| Formula | Symmetry | Method | Refractive index at 589 nm (at 4° from a) | Refractive index at 589 nm (along b) | Refractive index at 589 nm (nearly perpendicular to the ab plane) |
|---|---|---|---|---|---|
| TlCoCrCl6 | C2, No. 5 | r2SCAN+U+rVV10 shifted to the HSE06 gap | 1.97 | 1.98 | 1.99 |